Calculated properties

When TiNb5C4 (space group C2/m) is calculated with DFT-r2SCAN, the formation energy per atom is -0.66 eV/atom. When K3BiO3 (space group I-43m) is calculated with r2SCAN+rVV10, the formation energy per atom is -1.56 eV/atom. We ran DFT-r2SCAN on MgThN2 (space group R-3m) and found that its formation energy per atom is -1.32 eV/atom. When Pd7Sc2Nb12Mo8Se8S32 (space group R3m) (nonmagnetic calculation) is calculated with DFT-r2SCAN, the formation energy per atom is -1.06 eV/atom. We ran DFT-r2SCAN on LiTa3Os4 (space group P4/mmm) and found that its formation energy per atom is -0.38 eV/atom. We ran r2SCAN+rVV10 on Pb2MgSe3 (space group P-3m1) and found that its formation energy per atom is -0.89 eV/atom. We ran DFT-r2SCAN on Ba2Y2Sc6In4O3 (space group I4/mmm) and found that its formation energy per atom is -1.45 eV/atom. We ran DFT-r2SCAN on TaFeRuAl (space group F-43m) and found that its formation energy per atom is -0.53 eV/atom. When Ti3WN6 (space group Fdd2) is calculated with DFT-r2SCAN, the formation energy per atom is -1.14 eV/atom. We ran DFT-r2SCAN on ZrPtBe (space group Pnma) and found that its formation energy per atom is -0.91 eV/atom. We ran DFT-r2SCAN on Y6Ge17 (space group P6_3/mcm) and found that its formation energy per atom is -0.41 eV/atom. When Pb3BiRu4O13 (space group Cm) is calculated with DFT-r2SCAN, the formation energy per atom is -1.24 eV/atom. We ran DFT-r2SCAN on Li17Zn15N16 (space group I-43m) and found that its formation energy per atom is -0.39 eV/atom. We ran r2SCAN+rVV10 on Y4Bi2O (space group I4/mmm) and found that its formation energy per atom is -1.49 eV/atom. When CdTa27WSi8N40 (space group R3m) is calculated with DFT-r2SCAN, the formation energy per atom is -1.24 eV/atom. When LiSi3CN3 (space group Cmc2_1) is calculated with DFT-HSE06, the formation energy per atom is -0.91 eV/atom.